Formula; Space group; Functional; Result
MgAsS3; C2/m; r²SCAN+rVV10; "mean on site force constant (Mg) 78 N/m; mean on site force constant (As) 327 N/m; mean on site force constant (S) 132 N/m"
Yb2AlSi2; P4/mbm, #127; DFT (r2SCAN); "mean on site force constant (Yb) 113 N/m; mean on site force constant (Al) 71 N/m; mean on site force constant (Si) 129 N/m"
BaY2O4; Cmcm, #63; DFT (r2SCAN); "mean on site force constant (Ba) 123 N/m; mean on site force constant (Y) 226 N/m; mean on site force constant (O) 130 N/m"
YNi2B2C; I4/mmm, #139; DFT (r2SCAN); "mean on site force constant (Y) 153 N/m; mean on site force constant (Ni) 189 N/m; mean on site force constant (B) 224 N/m; mean on site force constant (C) 359 N/m"
LiTaTeO6; R3, #146; DFT (r2SCAN); "mean on site force constant (Li) 57 N/m; mean on site force constant (Ta) 510 N/m; mean on site force constant (Te) 736 N/m; mean on site force constant (O) 250 N/m"
BaSiTeO6; P312; DFT (r2SCAN); "mean on site force constant (Ba) 95 N/m; mean on site force constant (Si) 445 N/m; mean on site force constant (Te) 805 N/m; mean on site force constant (O) 271 N/m"
Sr2FeCrAsO3; P4/nmm, #129; DFT (r2SCAN); "mean on site force constant (Sr) 117 N/m; mean on site force constant (Fe) 138 N/m; mean on site force constant (Cr) 330 N/m; mean on site force constant (As) 147 N/m; mean on site force constant (O) 164 N/m"
Co8Al; I4/mmm; DFT (r2SCAN); "mean on site force constant (Co) 164 N/m; mean on site force constant (Al) 151 N/m"
C15 NbCo2; -; DFT (r2SCAN); "mean on site force constant (Nb) 125 N/m; mean on site force constant (Co) 184 N/m"
Mn2TiSe4; Cm, #8; DFT (r2SCAN); "mean on site force constant (Mn) 68 N/m; mean on site force constant (Ti) 100 N/m; mean on site force constant (Se) 100 N/m"
Cr2AlC; R3m, #160; DFT (r2SCAN); "mean on site force constant (Cr) 258 N/m; mean on site force constant (Al) 129 N/m; mean on site force constant (C) 270 N/m"
Cs2SiS3; C2/m; r²SCAN+rVV10; "mean on site force constant (Cs) 29 N/m; mean on site force constant (Si) 305 N/m; mean on site force constant (S) 133 N/m"